Simulation summary

Task: estimate the rev-vdW-DF2 result for MoO2I2 on CO-precovered Mo(110) (10.7 CO/nm²) (1.12 nm² surface supercell) (remark: the layer rearranges into a higher form than its reference, and a lower one may exist).
Answer: shortest bond from adsorbate Mo to surface Mo 2.65 Å, shortest I-Mo distance (adsorbate I, surface Mo) 2.79 Å, shortest O-Mo distance (adsorbate O, surface Mo) 2.05 Å, max. Mo-I bond length (adsorbate) 3.06 Å and max. Mo-O bond length (adsorbate) 2.11 Å